DFT results

According to r2SCAN+rVV10, the Wulff shape of monoclinic (P21/c) HfO2 (bare, built from the faces (-101), (-111), (001), (010), (011), (100), (101), (110), (111)) (remark: not checked against measurements) has an area share of the (-111) faces of 46 %, an area share of the (111) faces of 33 %, an area share of the (001) faces of 6 %, an area share of the (100) faces of 3 %, an area share of the (010) faces of 7 % and an area share of the (-101) faces of 1 %.